First-principles data

HSE06@PBE predicts that the (311) surface of cubic strontium difluoride (10.6 Å thick layer) has an IP of 8.72 eV. When SrF2 (Fm-3m) is measured, the ionisation energy is 10.96 eV (printed as work function, counted from valence band top). DFT (PBEsol) predicts that the (11-20) surface of In3NPSb (P3m1) (6.1 Å thick layer) has an IP of 4.67 eV.